Formula; Case; Theory; Remark; Gibbs free energy of the first transition state (Si-O bond formation) relative to the separated reactants at 25 °C [kJ mol⁻¹]
H3O⁺-mediated Si–O bond hydrolysis in Si(OSiH3)F2–OSiH3 (SiO2 cluster model) in aqueous solution; +1 explicit H2O, [etchant] = 1 M, associative route; LC-ωPBE-D3(BJ)/SMD//B3LYP-D4; "this method missed its lab check; in ωB97M-V/SMD it lies below a neighboring minimum, so is no barrier from that side; with so few waters the separated reactants lie too high, so the etchant seems too reactive"; 89.7